Simulation summary

We ran HISS on a C vacancy near the interface of SiO2 on 4H-SiC(11-20) (2.2 Å into the 4H-SiC from interface 2, at a site bonded to 4 Si) (remark: one site in one model; one charge is only metastable; the defect moves or rebonds away from this site; the same calculation in HSE06 missed its lab check) and found that its Fermi level above the 4H-SiC VBM at which charge states 0 and -2 have equal formation energy is 3.75 eV.